When GaAl2C (space group R-3m) is calculated with HSE06, the average DOS within approximately ±0.2 eV of the Fermi level is 0.102 states/eV per atom.
We ran HSE06+BSE on Li2SOH2 (space group Pmn2_1) and found that its refractive index at λ = 589 nm from the Bethe–Salpeter equation is 1.917.
When TlHgBr3 (space group Pm-3m) is calculated with LAK, the V/N is 35.6 Å^3/atom.
When Nb5Pt (space group C2/m) is calculated with r²SCAN, the softest optical mode frequency at q = 0 (negative if unstable) is 105.1 1/cm.
We ran HSE06 on In2PSb (space group P3m1) and found that its calculated band gap E_g is 0.00 eV.
We ran LDA (VWN) on TiCoNiZn (space group F-43m) and found that its average DOS within approximately ±0.2 eV of the Fermi level is 0.883 states/eV per atom and its average electron speed at the Fermi level is 2.738 10⁵ m/s.
When Hf2MoWO10 (space group Pm) (+1% biaxial strain in the (001) plane) is calculated with PBEsol, the V/N is 12.9 Å^3/atom.
We ran MACE-MPA-0 (machine-learned potential) on Ba2CN2Cl2 (space group C2/m) and found that its E_form is -1.68 eV atom⁻¹.
When Sc2S2Se (space group R-3m) is calculated with rev-vdW-DF2, the ρ is 3.483 g cm⁻³, the avg. NN distance r_NN is 2.551 Å, the a-axis length is 3.771 Å, the lattice constant c is 27.05 Å and the ⟨d_NN⟩ (Sc site, 6-fold coordination) is 2.656 Å.
We ran SG4 on Hf2Ni2Au (space group P4/mbm) (-1% biaxial strain in the (100) plane) and found that its V/N is 15.4 Å^3/atom.
We ran ωB97X on C2H8BrN (space group C2/m) (on the lattice of C2H8IN) and found that its calculated band gap E_g is 10.30 eV.
When In5GaP4Sb2 (space group Pm) is calculated with PET-OMAD-S (machine-learned potential), the softest optical mode frequency at q = 0 (negative if unstable) is 30.50 1/cm.
When CoPSe (space group P2_1/c) (-1.2% biaxial strain in the (100) plane) is calculated with r²SCAN, the elastic strain energy is 5.228 meV/atom and the average in-plane stress (σ_xx + σ_yy)/2 (tensile > 0) is -4.661 GPa.
When Zr4N3 (space group C2/m) is calculated with r²SCAN, the a-axis length is 10.79 Å, the unit-cell parameter b is 3.260 Å, the lattice constant c is 5.615 Å, the ρ is 6.966 g cm⁻³, the avg. NN distance r_NN is 2.247 Å and the conventional-cell β is 100.8 degrees.
When Mn4CoAl5 (space group P4/mmm) is calculated with SCAN, the average DOS within approximately ±0.2 eV of the Fermi level is 0.443 states/eV per atom, the spin polarisation of the electronic states near the Fermi level is -36.71 % and the largest local magnetic moment (spin contribution) is 2.798 Bohr magnetons.
When CrFCl2 (space group Immm) is calculated with TASK, the harmonic average of the effective mass of holes over crystal directions is 2.095 m₀ and the largest local magnetic moment (spin contribution) is 2.924 Bohr magnetons.